Relaxed structures from a DFT study of an O vacancy holding one H in amorphous In-W oxide (In:W = 5:1)

They can include metastable forms and reference structures, such as a clean host or a free molecule. Learned potentials proposed many of the starting structures, and made any amorphous part.

A periodic cell (HIn50O104W10, charge +1), relaxed in r2SCAN:
165
Lattice="13.115 0 0 0 13.115 0 0 0 13.115" pbc="T T T"
O 1.911 5.582 0.069
In 6.906 11.199 0.154
In 1.714 11.962 0.266
O 10.67 5.667 0.435
O 5.725 9.354 0.402
O 11.1 10.522 0.354
O 6.235 2.151 0.54
O 4.708 4.381 0.515
W 9.587 9.276 0.459
In 12.351 1.594 0.637
In 4.58 0.969 0.713
O 12.887 7.479 0.829
O 6.035 6.665 1.007
W 6.277 4.865 1.207
In 2.764 3.903 1.262
O 0.703 10.413 1.279
O 5.836 12.483 1.267
O 10.705 13.056 1.252
O 8.445 10.339 1.434
O 0.368 0.029 1.486
In 9.728 4.058 1.572
O 3.154 12.687 1.571
O 8.415 2.384 1.764
In 1.701 6.882 1.81
O 10.275 8.319 1.757
O 3.277 8.611 1.765
O 1.054 2.751 2.047
O 13.106 5.421 2.109
O 11.308 2.54 2.216
O 7.984 5.19 2.229
In 11.977 11.607 2.175
O 3.777 2.219 2.28
In 11.437 6.702 2.42
In 5.388 8.505 2.419
In 2.008 0.996 2.637
O 2.946 5.461 2.642
In 9.778 1.064 2.797
O 5.739 4.296 3.021
In 4.897 11.798 2.955
In 1.739 9.816 3.079
In 12.728 3.758 3.229
O 6.3 10.245 3.171
O 10.708 4.839 3.401
O 10.412 10.619 3.356
O 1.123 7.918 3.511
In 8.343 10.902 3.52
O 8.2 12.971 3.502
O 5.505 7.126 3.938
O 0.048 10.822 3.922
O 3.282 10.837 3.871
O 11.755 13.056 3.929
In 4.937 2.393 4.076
In 7.24 5.718 4.112
O 4.493 0.326 4.168
O 1.413 0.123 4.414
In 4.051 5.502 4.351
O 8.822 7.24 4.387
O 11.609 7.532 4.396
O 9.536 1.994 4.653
In 11.557 9.651 4.73
O 3.457 3.552 4.992
O 0.132 4.567 5.079
In 0.371 6.782 5.114
In 10.146 3.896 5.228
W 12.914 12.635 5.217
In 8.083 0.69 5.428
In 3.198 12.278 5.432
O 6.368 2.218 5.649
O 8.3 4.701 5.563
O 8.146 11.158 5.58
O 2.376 6.142 5.665
O 5.729 5.431 5.818
W 9.681 7.3 5.967
O 6.639 9.089 5.959
O 4.96 11.239 5.999
O 12.656 0.939 6.231
In 1.907 4.111 6.246
O 12.024 11.255 6.212
O 10.433 8.882 6.348
In 5.599 7.407 6.48
W 6.596 10.805 6.527
O 1.373 11.775 6.486
O 10.721 5.933 6.558
O 0.657 8.363 6.613
In 6.91 3.972 6.95
O 6.87 12.87 6.862
O 3.404 0.586 6.988
O 9.571 0.293 7.129
O 8.348 7.269 7.122
O 10.554 3.282 7.15
O 3.96 8.411 7.268
In 5.391 1.108 7.378
In 2.311 7.224 7.537
In 0.231 10.177 7.511
O 1.13 3.032 7.791
In 12.193 2.282 7.869
O 3.481 5.137 7.973
In 1.729 0.083 8.09
O 5.182 3.126 8.06
O 0.679 5.929 8.087
O 7.59 2.045 8.199
O 6.548 10.534 8.293
O 5.949 7.099 8.51
W 8.84 0.839 8.633
O 8.006 4.841 8.57
In 10.137 4.781 8.599
O 13.033 0.684 8.857
In 12.498 7.022 9.224
In 7.849 7.48 9.178
O 0.906 11.31 9.191
O 5.313 13.04 9.24
W 4.177 4.121 9.308
In 4.673 8.539 9.348
O 12.552 9.072 9.255
O 8.961 9.268 9.316
O 11.945 3.771 9.442
O 10.174 1.655 9.512
In 0.843 4.336 9.53
O 10.466 6.749 9.548
O 2.461 8.027 9.559
O 3.866 10.596 9.643
O 8.283 12.606 9.672
O 2.774 0.029 9.931
O 3.668 2.464 10.055
In 7.621 10.656 10.127
In 10.746 9.573 10.156
O 5.483 4.819 10.258
O 2.73 4.819 10.392
In 1.834 9.91 10.412
O 6.484 8.898 10.488
W 4.452 12.165 10.478
In 12.71 12.666 10.511
In 7.564 4.335 10.599
O 10.989 11.548 10.627
O 1.134 2.521 10.655
O 9.702 4.484 10.777
O 0.208 6.048 10.948
O 7.787 6.436 11.036
W 2.454 1.521 11.223
O 7.573 2.351 11.235
In 11.011 2.85 11.186
In 2.355 6.66 11.355
O 5.928 11.51 11.363
O 4.31 7.63 11.601
In 9.835 6.431 11.713
H 0.153 10.626 11.676
O 4.151 0.352 11.85
O 1.181 0.217 11.875
O 11.564 0.804 11.865
O 10.796 8.459 11.993
O 3.019 10.986 12.009
O 1.692 8.574 12.117
O 8.676 10.696 12.077
In 6.408 7.676 12.188
In 10.13 12.363 12.411
O 12.471 3.382 12.619
O 2.849 2.255 12.833
O 8.213 0.191 12.873
O 9.674 2.704 12.853
O 8.431 8.042 12.939
In 3.663 9.192 12.898
In 12.85 9.203 12.887
W 7.923 1.969 12.995
O 7.391 4.366 12.977
In 12.848 5.384 13.012

A periodic cell (HIn50O104W10, charge +1), relaxed in HSE06:
165
Lattice="13.115 0 0 0 13.115 0 0 0 13.115" pbc="T T T"
O 1.917 5.58 0.08
In 6.896 11.175 0.157
In 1.711 11.983 0.253
O 10.675 5.675 0.421
O 5.721 9.34 0.397
O 11.093 10.524 0.363
O 6.239 2.082 0.497
W 9.589 9.281 0.455
In 12.312 1.608 0.641
O 4.718 4.346 0.556
In 4.568 0.958 0.707
O 12.897 7.491 0.848
O 6.035 6.642 0.957
W 6.279 4.864 1.22
O 5.811 12.458 1.244
In 2.769 3.895 1.282
O 0.707 10.444 1.267
O 10.701 13.073 1.266
O 8.438 10.321 1.432
O 0.353 0.055 1.458
In 9.718 4.078 1.565
O 3.133 12.706 1.561
O 10.26 8.309 1.736
O 8.41 2.404 1.752
In 1.711 6.877 1.807
O 3.287 8.615 1.75
O 1.062 2.772 2.082
O 13.091 5.431 2.095
O 11.299 2.55 2.228
O 7.976 5.213 2.229
In 11.97 11.626 2.177
O 3.767 2.196 2.283
In 11.44 6.712 2.415
In 5.377 8.52 2.415
In 1.977 0.996 2.62
O 2.934 5.453 2.654
In 9.749 1.088 2.79
In 4.89 11.807 2.942
O 5.756 4.281 3.023
In 1.736 9.83 3.059
In 12.714 3.781 3.215
O 6.282 10.254 3.156
O 10.4 10.632 3.342
O 10.696 4.845 3.395
O 1.194 7.924 3.507
In 8.332 10.912 3.504
O 8.21 12.971 3.513
O 3.271 10.86 3.836
O 5.511 7.088 3.853
O 0.038 10.815 3.898
O 11.78 13.049 3.941
In 4.918 2.39 4.074
In 7.232 5.744 4.106
O 4.533 0.313 4.182
In 4.057 5.525 4.345
O 1.424 0.11 4.401
O 8.814 7.249 4.434
O 11.654 7.565 4.361
O 9.5 2 4.649
In 11.533 9.668 4.709
O 3.474 3.578 4.99
O 0.156 4.615 5.03
In 0.406 6.823 5.095
In 10.102 3.9 5.212
W 12.937 12.621 5.212
In 8.043 0.707 5.415
In 3.217 12.268 5.424
O 8.26 4.689 5.543
O 8.093 11.076 5.551
O 6.341 2.233 5.655
O 2.39 6.144 5.693
O 5.722 5.467 5.823
W 9.668 7.318 6.001
O 6.576 9.041 5.977
O 4.888 11.148 6.059
O 12.682 0.913 6.225
In 1.887 4.119 6.182
O 12.049 11.237 6.196
O 10.451 8.884 6.339
O 10.699 5.947 6.535
W 6.556 10.767 6.51
O 1.384 11.752 6.466
In 5.599 7.372 6.595
O 0.696 8.362 6.611
O 6.775 12.833 6.732
In 6.876 3.965 6.928
O 3.4 0.557 6.991
O 9.514 0.283 7.125
O 10.628 3.315 7.111
O 8.371 7.283 7.184
In 5.378 1.094 7.38
O 3.97 8.366 7.363
In 0.23 10.158 7.5
In 2.299 7.221 7.568
In 12.244 2.3 7.842
O 1.132 3.107 7.761
O 3.563 5.209 8.037
O 5.152 3.116 8.069
O 0.678 5.957 8.141
In 1.752 13.108 8.097
O 7.536 1.959 8.199
O 6.62 10.539 8.269
O 8.026 4.724 8.538
W 8.839 0.836 8.641
In 10.147 4.757 8.593
O 5.99 7.1 8.597
O 13.076 0.694 8.828
In 7.871 7.564 9.225
O 12.509 9.066 9.214
O 0.905 11.282 9.183
O 5.31 13.008 9.239
W 4.188 4.129 9.323
In 12.494 7.029 9.271
O 11.956 3.751 9.442
In 4.659 8.499 9.42
O 8.996 9.307 9.372
O 10.16 1.685 9.489
In 0.843 4.342 9.534
O 10.476 6.715 9.546
O 2.427 8.032 9.593
O 3.88 10.584 9.677
O 8.313 12.601 9.673
O 2.79 0.023 9.928
O 3.663 2.467 10.075
In 7.625 10.679 10.139
In 10.78 9.621 10.191
O 5.495 4.786 10.28
O 2.726 4.812 10.396
In 1.833 9.91 10.435
O 6.498 8.924 10.511
W 4.453 12.158 10.482
In 12.702 12.735 10.495
O 1.143 2.51 10.648
In 7.583 4.344 10.57
O 11.03 11.577 10.669
O 9.708 4.49 10.766
O 0.203 6.044 10.976
O 7.807 6.438 11.029
W 2.461 1.523 11.212
O 7.604 2.377 11.227
In 11.006 2.868 11.191
In 2.346 6.653 11.364
O 5.927 11.525 11.372
O 4.321 7.639 11.579
H 0.127 10.533 11.632
In 9.853 6.43 11.699
O 1.182 0.194 11.838
O 4.136 0.342 11.848
O 11.548 0.832 11.865
O 10.797 8.468 11.992
O 3.01 10.975 12.02
O 1.713 8.558 12.142
O 8.677 10.726 12.094
In 6.421 7.678 12.188
In 10.134 12.38 12.43
O 12.465 3.386 12.627
O 2.827 2.238 12.826
O 8.25 0.235 12.858
O 9.678 2.741 12.861
O 8.435 8.072 12.913
In 3.666 9.185 12.894
In 12.866 9.2 12.909
W 7.928 1.995 12.982
O 7.374 4.325 13.006
In 12.854 5.379 13.024

A periodic cell (HIn50O104W10, charge -1), relaxed in r2SCAN:
165
Lattice="13.115 0 0 0 13.115 0 0 0 13.115" pbc="T T T"
O 1.947 5.552 0.119
O 8.199 8.068 0.1
In 6.925 11.186 0.19
In 1.633 11.91 0.186
O 11.11 10.47 0.306
O 5.699 9.37 0.437
O 4.706 4.351 0.544
O 10.673 5.6 0.489
W 9.55 9.171 0.482
In 12.313 1.528 0.639
O 6.26 2.149 0.555
In 4.587 0.963 0.694
O 12.87 7.436 0.792
O 5.985 6.638 1.049
W 6.276 4.851 1.218
O 0.657 10.327 1.212
O 10.697 13.034 1.226
In 2.779 3.89 1.319
O 5.838 12.493 1.275
O 8.5 10.439 1.443
O 3.125 12.641 1.501
O 0.355 13.1 1.477
In 9.735 4.016 1.615
O 8.438 2.34 1.776
In 1.697 6.897 1.803
O 3.287 8.604 1.8
O 10.217 8.332 1.888
O 1.074 2.738 2.075
O 0.005 5.41 2.144
In 11.965 11.546 2.101
O 11.322 2.517 2.233
O 7.973 5.142 2.248
O 3.781 2.167 2.29
In 11.433 6.697 2.387
In 5.388 8.494 2.445
In 1.992 0.94 2.589
O 2.935 5.473 2.678
In 9.811 1.022 2.821
In 4.854 11.786 2.923
O 5.726 4.272 3.047
In 1.717 9.823 3.019
O 6.272 10.247 3.183
In 12.736 3.739 3.25
O 10.717 4.816 3.425
O 10.413 10.686 3.361
O 1.09 7.93 3.492
In 8.332 10.911 3.497
O 8.194 12.982 3.508
O 11.784 0.027 3.843
O 0.047 10.843 3.861
O 3.261 10.821 3.864
O 5.508 7.106 3.958
In 4.934 2.361 4.079
In 7.219 5.668 4.13
O 4.509 0.283 4.199
O 1.435 0.131 4.399
In 4.054 5.508 4.375
O 8.775 7.2 4.378
O 11.593 7.521 4.377
O 9.545 1.975 4.676
In 11.567 9.646 4.654
O 3.469 3.547 4.989
O 0.154 4.576 5.085
In 0.366 6.798 5.11
W 12.888 12.688 5.164
In 10.167 3.879 5.256
In 8.057 0.686 5.428
In 3.163 12.245 5.436
O 6.365 2.203 5.644
O 8.298 4.65 5.566
O 8.087 11.15 5.555
O 2.366 6.163 5.691
O 5.739 5.417 5.849
W 9.674 7.292 5.93
O 6.602 9.081 5.961
O 11.914 11.347 6.044
O 4.87 11.185 6.139
O 12.652 0.978 6.213
In 1.938 4.116 6.246
O 10.386 8.907 6.255
O 10.713 5.92 6.499
In 5.624 7.381 6.532
W 6.561 10.797 6.543
O 1.285 11.752 6.452
O 0.673 8.415 6.559
O 6.806 12.857 6.821
O 3.357 0.55 7.003
In 6.938 3.95 6.979
O 9.54 0.245 7.143
O 8.38 7.273 7.132
O 10.613 3.276 7.171
O 3.977 8.356 7.326
In 5.345 1.098 7.378
In 0.017 10.205 7.466
In 2.256 7.272 7.56
O 1.091 3.133 7.8
In 12.239 2.248 7.916
O 3.424 5.073 7.936
O 5.204 3.136 8.02
In 1.734 13.032 8.139
O 7.595 2.029 8.193
O 0.59 6.116 8.248
O 6.66 10.518 8.301
W 8.841 0.827 8.649
O 8.07 4.825 8.582
In 10.22 4.784 8.613
O 6.019 7.099 8.553
O 13.075 0.643 8.912
In 7.93 7.51 9.211
O 0.949 11.227 9.175
O 5.288 13.019 9.226
W 4.184 4.115 9.297
In 11.022 9.896 9.306
In 4.695 8.507 9.393
O 9.088 9.246 9.409
O 10.182 1.643 9.51
O 11.969 3.728 9.486
In 0.844 4.414 9.529
O 10.533 6.696 9.569
In 12.546 7.199 9.571
O 2.496 7.983 9.618
O 3.9 10.571 9.641
O 8.248 12.613 9.685
O 2.761 0.023 9.984
O 3.718 2.467 9.995
O 5.522 4.808 10.224
In 7.718 10.62 10.169
O 2.787 4.865 10.386
In 1.808 9.84 10.447
O 6.526 8.893 10.504
O 10.939 11.578 10.524
W 4.461 12.136 10.49
O 1.225 2.62 10.646
In 7.589 4.347 10.607
O 12.778 9.013 10.553
In 12.751 12.601 10.585
O 9.723 4.446 10.795
O 0.251 5.953 11.069
O 7.842 6.462 11.083
W 2.483 1.559 11.242
O 7.589 2.353 11.243
In 11.029 2.803 11.199
In 2.393 6.651 11.433
O 5.938 11.508 11.374
O 4.343 7.63 11.629
In 9.881 6.359 11.722
O 4.189 0.383 11.832
O 11.551 0.761 11.868
H 0.294 11.171 11.873
O 1.203 0.399 11.963
O 3.051 11 11.973
O 8.635 10.662 12.107
In 6.396 7.67 12.208
O 10.582 8.297 12.216
O 1.768 8.569 12.237
In 10.138 12.252 12.386
O 12.48 3.321 12.65
In 12.742 9.115 12.727
O 2.949 2.327 12.819
O 8.228 0.176 12.854
O 9.683 2.691 12.866
In 3.676 9.226 12.932
W 7.944 1.942 12.998
O 7.378 4.398 12.967
In 12.871 5.309 13.075

A periodic cell (HIn50O104W10, charge -1), relaxed in HSE06:
165
Lattice="13.115 0 0 0 13.115 0 0 0 13.115" pbc="T T T"
O 1.955 5.552 0.127
O 8.182 8.104 0.085
In 6.908 11.161 0.193
In 1.623 11.926 0.173
O 11.098 10.465 0.315
O 5.685 9.358 0.431
O 6.271 2.068 0.519
O 10.678 5.599 0.482
W 9.542 9.171 0.481
In 12.263 1.533 0.641
O 4.727 4.31 0.582
In 4.576 0.944 0.692
O 12.873 7.445 0.803
O 5.988 6.616 0.999
W 6.283 4.851 1.233
O 0.654 10.352 1.205
O 10.689 13.042 1.238
In 2.791 3.885 1.337
O 5.809 12.459 1.263
O 0.338 0.011 1.449
O 8.487 10.432 1.441
O 3.098 12.658 1.489
In 9.732 4.028 1.614
O 8.442 2.355 1.764
In 1.703 6.893 1.798
O 3.289 8.612 1.783
O 10.184 8.312 1.873
O 1.097 2.764 2.123
O 13.109 5.418 2.13
In 11.958 11.562 2.101
O 11.322 2.525 2.249
O 3.779 2.148 2.289
O 7.971 5.164 2.254
In 11.435 6.704 2.377
In 5.371 8.508 2.437
In 1.969 0.943 2.576
O 2.935 5.475 2.679
In 9.794 1.042 2.821
In 4.85 11.79 2.93
O 5.745 4.263 3.048
In 1.71 9.835 3.001
In 12.736 3.762 3.247
O 6.256 10.25 3.17
O 10.404 10.686 3.34
O 10.715 4.815 3.426
O 1.151 7.935 3.485
In 8.326 10.921 3.479
O 8.21 12.981 3.529
O 0.035 10.837 3.84
O 3.247 10.837 3.84
O 11.795 0.019 3.858
O 5.512 7.077 3.881
In 4.909 2.362 4.08
In 7.213 5.689 4.13
O 4.511 0.279 4.201
O 11.633 7.549 4.34
O 1.435 0.116 4.384
In 4.058 5.533 4.366
O 8.762 7.208 4.435
In 11.545 9.656 4.634
O 9.52 1.986 4.675
O 3.482 3.581 4.987
O 0.198 4.625 5.048
In 0.396 6.83 5.087
In 10.131 3.886 5.249
W 12.902 12.675 5.16
In 8.031 0.715 5.42
In 3.171 12.234 5.432
O 8.056 11.061 5.529
O 6.34 2.205 5.64
O 8.263 4.634 5.552
O 2.386 6.189 5.713
O 5.737 5.45 5.852
W 9.665 7.31 5.97
O 6.544 9.035 5.991
O 11.936 11.329 6.03
O 4.852 11.141 6.14
O 12.67 0.95 6.211
In 1.945 4.149 6.227
O 10.413 8.904 6.253
O 1.292 11.743 6.445
O 10.698 5.936 6.48
W 6.545 10.762 6.524
In 5.609 7.35 6.623
O 0.68 8.418 6.564
O 6.765 12.828 6.732
O 3.365 0.516 7.008
In 6.912 3.934 6.964
O 9.521 0.231 7.135
O 10.68 3.314 7.142
O 8.41 7.288 7.2
In 5.347 1.071 7.376
O 3.975 8.324 7.396
In 0.005 10.196 7.464
In 2.231 7.297 7.579
O 1.088 3.188 7.778
In 12.278 2.261 7.897
O 3.458 5.045 7.939
O 5.208 3.105 8.031
In 1.749 12.989 8.142
O 7.583 1.967 8.167
O 0.601 6.139 8.295
O 6.711 10.528 8.274
W 8.852 0.818 8.641
O 8.088 4.733 8.557
In 10.228 4.767 8.618
O 6.034 7.112 8.62
O 13.106 0.653 8.898
O 0.951 11.212 9.172
O 5.292 12.996 9.229
W 4.19 4.099 9.298
In 7.926 7.583 9.255
In 11.037 9.917 9.326
In 4.673 8.496 9.444
O 10.175 1.661 9.487
O 11.98 3.712 9.489
In 0.848 4.416 9.532
O 9.106 9.277 9.452
O 10.561 6.672 9.58
In 12.553 7.195 9.616
O 2.47 8.001 9.643
O 3.915 10.571 9.664
O 8.271 12.609 9.673
O 2.779 0.025 9.975
O 3.72 2.466 10.01
O 5.531 4.783 10.207
In 7.713 10.645 10.177
O 2.799 4.875 10.371
O 6.528 8.919 10.52
In 1.783 9.845 10.471
O 10.961 11.589 10.543
W 4.458 12.137 10.49
O 1.248 2.623 10.641
In 7.6 4.353 10.58
O 12.76 9.005 10.585
In 12.745 12.634 10.572
O 9.726 4.452 10.79
O 0.259 5.938 11.091
O 7.851 6.463 11.08
W 2.486 1.557 11.241
O 7.612 2.378 11.238
In 11.026 2.81 11.2
In 2.388 6.647 11.437
O 5.927 11.526 11.385
O 4.342 7.641 11.614
In 9.889 6.353 11.717
O 4.173 0.38 11.831
O 1.206 0.385 11.922
O 11.539 0.769 11.867
H 0.3 11.164 11.86
O 3.04 10.992 11.979
O 8.626 10.687 12.115
In 6.392 7.674 12.204
O 10.563 8.29 12.23
O 1.767 8.56 12.246
In 10.139 12.255 12.393
O 12.475 3.317 12.656
In 12.743 9.119 12.749
O 8.267 0.214 12.833
O 2.927 2.313 12.817
O 9.695 2.714 12.87
In 3.667 9.226 12.925
W 7.952 1.962 12.983
O 7.372 4.351 13.001
In 12.88 5.296 13.084

A periodic cell (HIn50O104W10, charge +1), relaxed in r2SCAN:
165
Lattice="13.115 0 0 0 13.115 0 0 0 13.115" pbc="T T T"
O 8.232 8.115 0.038
O 1.899 5.505 0.094
In 6.877 11.215 0.169
In 1.695 11.93 0.323
O 10.683 5.622 0.449
O 5.714 9.378 0.443
O 11.043 10.545 0.375
O 4.713 4.384 0.506
W 9.546 9.251 0.492
O 6.234 2.16 0.551
In 4.581 0.96 0.7
In 12.349 1.55 0.657
O 12.849 7.453 0.807
O 5.999 6.666 1.058
W 6.266 4.876 1.224
In 2.774 3.906 1.298
O 0.68 10.386 1.345
O 5.834 12.502 1.316
O 10.731 13.085 1.289
O 8.47 10.45 1.439
O 0.381 0.024 1.539
In 9.733 4.064 1.612
O 3.161 12.661 1.582
O 8.434 2.382 1.775
In 1.696 6.917 1.771
O 10.253 8.313 1.793
O 3.308 8.667 1.858
O 1.094 2.737 2.113
O 0.009 5.415 2.124
O 3.813 2.252 2.24
O 11.334 2.572 2.224
In 11.986 11.58 2.205
O 7.978 5.173 2.259
In 11.483 6.74 2.446
In 5.408 8.547 2.479
O 2.969 5.525 2.623
In 2.086 0.99 2.701
In 9.826 1.095 2.832
O 5.715 4.322 3.042
In 4.861 11.821 3.004
In 1.764 9.828 3.147
O 6.316 10.303 3.213
In 12.763 3.762 3.264
O 10.732 4.884 3.414
O 10.439 10.615 3.405
O 1.073 7.927 3.481
In 8.375 10.947 3.524
O 8.248 13.015 3.577
O 5.513 7.16 4
O 0.076 10.846 3.995
O 3.305 10.826 4.022
O 11.721 13.055 3.958
O 4.248 0.403 4.072
In 4.9 2.418 4.093
In 7.211 5.721 4.126
In 4.033 5.529 4.355
O 8.792 7.265 4.367
O 1.376 0.137 4.45
O 11.599 7.551 4.452
O 9.578 2.096 4.647
In 11.595 9.668 4.797
O 3.41 3.583 4.971
O 0.13 4.596 5.125
In 0.384 6.816 5.12
In 10.164 4 5.237
W 12.886 12.681 5.256
In 8.151 0.809 5.452
In 3.159 12.334 5.51
O 6.368 2.189 5.632
O 8.287 4.738 5.589
O 8.201 11.155 5.63
O 2.386 6.179 5.678
O 5.708 5.434 5.846
W 9.576 7.373 5.978
O 6.386 9.233 5.951
O 5.176 11.726 5.966
O 12.604 1.033 6.202
In 1.908 4.138 6.303
O 10.309 8.961 6.329
O 12.052 11.288 6.264
In 5.559 7.423 6.497
W 6.649 10.89 6.541
O 0.693 8.442 6.603
O 10.614 6.041 6.657
O 1.375 11.982 6.655
O 3.468 0.779 6.922
In 6.93 4.017 6.995
O 8.159 7.387 7.045
O 9.742 0.391 7.1
O 7.179 13.024 7.111
O 10.508 3.386 7.161
O 3.93 8.449 7.322
In 5.469 1.082 7.374
In 2.285 7.263 7.533
In 0.308 10.282 7.583
O 1.149 2.86 7.774
In 12.005 2.225 7.897
O 3.443 4.985 7.938
In 1.735 0.637 8.002
O 0.732 5.822 8.04
O 5.28 3.099 8.095
O 7.737 2.201 8.225
O 6.564 10.616 8.297
O 5.821 7.029 8.53
W 8.845 0.819 8.559
In 10.147 4.864 8.623
O 8.001 5.027 8.614
O 12.943 0.643 8.797
O 12.499 8.989 9.116
In 7.722 7.4 9.172
O 8.847 9.203 9.241
O 5.224 12.968 9.191
W 4.196 4.057 9.311
In 12.657 6.966 9.255
O 11.944 3.76 9.434
In 4.598 8.488 9.421
O 0.789 11.226 9.406
O 10.197 1.611 9.483
In 0.859 4.251 9.535
O 2.356 7.95 9.614
O 10.587 6.81 9.651
O 3.79 10.529 9.672
O 8.401 12.565 9.652
O 2.693 0.027 9.886
O 3.666 2.413 10.012
In 10.665 9.166 10.013
In 7.605 10.648 10.139
O 5.482 4.788 10.28
O 2.749 4.766 10.386
W 4.37 12.107 10.448
O 6.452 8.882 10.472
In 12.775 12.69 10.489
O 1.123 2.437 10.604
In 7.556 4.348 10.627
In 1.711 9.799 10.563
O 9.702 4.469 10.752
O 11.172 11.212 10.79
O 0.259 5.95 10.964
O 7.807 6.46 11.101
W 2.452 1.469 11.238
In 10.987 2.8 11.172
O 7.575 2.366 11.254
O 5.859 11.499 11.349
In 2.41 6.566 11.41
H 11.746 10.742 11.441
O 4.338 7.606 11.595
O 4.101 0.315 11.837
O 11.518 0.681 11.835
In 9.834 6.364 11.763
O 1.171 0.216 11.937
O 10.536 8.42 12.025
O 2.97 10.953 12.037
O 8.622 10.726 12.064
In 6.39 7.689 12.212
O 1.827 8.416 12.311
In 10.073 12.333 12.505
O 12.478 3.3 12.592
O 2.867 2.261 12.809
In 12.914 9.187 12.846
O 8.185 0.2 12.9
O 9.69 2.691 12.857
W 7.923 1.982 13.015
O 7.402 4.384 12.998
In 12.848 5.315 13.038
In 3.694 9.187 12.955

A periodic cell (HIn50O104W10, charge +1), relaxed in HSE06:
165
Lattice="13.115 0 0 0 13.115 0 0 0 13.115" pbc="T T T"
O 8.319 8.114 0.007
O 1.822 5.239 0.079
In 6.902 11.22 0.129
O 11.103 10.559 0.273
In 1.681 11.896 0.288
O 10.634 5.56 0.434
O 5.857 9.318 0.393
O 6.206 2.018 0.505
O 4.73 4.288 0.514
W 9.597 9.27 0.455
In 12.237 1.525 0.64
In 4.54 0.874 0.711
O 12.719 7.353 0.768
O 6.011 6.591 0.941
W 6.257 4.835 1.216
In 2.781 3.837 1.325
O 0.67 10.376 1.323
O 5.717 12.365 1.267
O 10.698 13.087 1.298
O 0.337 0.021 1.448
O 8.527 10.473 1.39
In 9.687 4.047 1.61
O 3.071 12.634 1.593
O 8.414 2.368 1.749
In 1.606 6.781 1.687
O 10.281 8.358 1.772
O 3.713 9.538 2.004
O 13.066 5.391 2.125
O 3.769 2.186 2.231
O 11.312 2.589 2.231
O 1.065 2.749 2.162
In 11.99 11.577 2.165
O 7.96 5.175 2.257
In 11.416 6.711 2.418
In 5.582 8.642 2.484
In 1.993 0.978 2.641
O 3 5.529 2.56
In 9.824 1.125 2.847
In 4.696 11.647 2.925
O 5.716 4.291 3.02
In 1.839 9.895 3.147
O 6.397 10.375 3.245
In 12.744 3.766 3.296
O 10.699 4.891 3.422
O 1.419 7.92 3.399
O 10.45 10.642 3.369
In 8.403 11.002 3.499
O 8.306 13.046 3.624
O 5.548 7.129 3.83
O 0.092 10.868 3.93
O 11.733 13.067 3.943
O 4.343 0.346 4.026
In 4.861 2.38 4.068
In 7.167 5.729 4.1
O 3.242 10.891 4.232
In 4.029 5.574 4.311
O 11.82 7.621 4.303
O 1.352 0.206 4.435
O 8.786 7.266 4.361
O 9.539 2.167 4.639
In 11.615 9.674 4.731
O 3.436 3.626 4.92
In 0.546 6.881 4.998
O 0.246 4.665 5.07
In 10.083 4.06 5.238
W 12.888 12.7 5.238
In 8.111 0.902 5.436
In 3.17 12.478 5.515
O 6.328 2.218 5.62
O 8.209 4.775 5.593
O 8.081 11.061 5.603
O 2.453 6.209 5.732
O 5.666 5.531 5.845
O 6.023 9.306 5.93
W 9.407 7.461 6.012
O 12.563 1.012 6.202
O 10.245 9.003 6.204
O 12.087 11.259 6.206
O 5.143 11.931 6.208
In 1.965 4.134 6.29
W 6.557 10.883 6.529
In 5.498 7.431 6.645
O 0.767 8.49 6.553
O 1.362 12.066 6.644
O 10.446 6.171 6.679
O 3.425 0.933 6.905
In 6.891 4.047 7.011
O 7.95 7.56 7.019
O 9.787 0.4 7.055
O 10.635 3.537 7.124
O 7.247 13.106 7.119
In 5.455 1.062 7.322
O 3.863 8.405 7.523
In 0.356 10.307 7.522
In 2.21 7.281 7.595
O 1.111 2.893 7.748
In 12.023 2.273 7.888
O 3.422 4.787 7.936
In 1.715 0.674 7.995
O 0.743 5.869 8.136
O 7.879 2.283 8.151
O 5.363 3.062 8.158
O 6.679 10.577 8.254
W 8.866 0.819 8.482
In 10.187 4.911 8.645
O 8.028 5.099 8.602
O 5.769 7.003 8.641
O 12.947 0.695 8.811
O 12.494 8.987 9.04
In 7.683 7.4 9.201
O 5.266 12.986 9.157
O 8.876 9.146 9.268
O 0.776 11.248 9.344
O 10.231 1.596 9.423
W 4.212 3.985 9.357
In 12.755 7.01 9.424
O 11.971 3.768 9.463
In 0.895 4.253 9.548
In 4.551 8.471 9.558
O 3.859 10.556 9.641
O 8.434 12.57 9.589
O 10.679 6.789 9.704
O 2.736 0.036 9.826
O 2.205 7.967 9.821
In 10.701 9.15 9.998
O 3.702 2.398 10.101
In 7.654 10.649 10.112
O 5.503 4.739 10.297
O 2.795 4.819 10.376
W 4.411 12.108 10.381
In 12.685 12.658 10.419
O 6.482 8.891 10.472
O 1.182 2.431 10.604
In 7.574 4.342 10.586
In 1.466 9.8 10.608
O 9.699 4.468 10.74
O 11.215 11.134 10.813
In 10.938 2.766 11.129
O 0.297 5.928 11.06
O 7.821 6.436 11.117
W 2.422 1.377 11.243
O 7.574 2.373 11.237
O 5.88 11.508 11.306
In 2.444 6.516 11.571
O 4.34 7.655 11.595
H 11.499 10.749 11.67
O 1.141 0.095 11.834
O 4.045 0.21 11.84
O 11.472 0.62 11.804
In 9.847 6.375 11.762
O 10.57 8.424 11.997
O 8.647 10.746 12.03
O 2.862 10.796 12.023
In 6.439 7.69 12.201
In 10.02 12.369 12.518
O 12.425 3.215 12.556
O 2.807 2.107 12.836
O 9.69 2.614 12.834
O 8.148 0.193 12.883
In 0.021 9.032 12.873
W 7.892 1.982 12.99
O 7.405 4.259 13.041
In 12.796 5.193 13.044
In 3.777 9.228 13.043
O 2.099 7.994 13.108
